Formula; System; Functional; Remark; Segregation energy from a substitutional site in bulk RhAl (negative if bound) (most stable site) [eV]
Ru_Rh substitutional defect at the coincidence interface between RhAl(110) and O-terminated SiO2(0001) (α-quartz); 1.25 nm² of interface per solute atom, surface cell ratio 10:6, relative rotation 0°, residual SiO2 strain 0.9% / -1.1%; r2SCAN; "not checked against measurements; an idealized interface, with no sites tried inside the SiO2; the partner has distorted"; 0.29